First-principles data

According to ωB97M-V/SMD//B3LYP-D4, the first transition state in the aqueous cleavage of the Si-O bond of SiF3-OSi(OH)3 (a cluster model of SiO2) by H3PO4 (no further explicit waters, etchant at 1 mol/L, associative path; at this point: Si-O forms) has a WBI(Si–O_leaving) of 0.74, an intrinsic atomic orbital partial charge on the central silicon atom of 2.08 e, an IAO atomic charge on the departing O atom of -1.02 e and a Wiberg bond index (WBI) for the incipient Si–O bond of 0.24.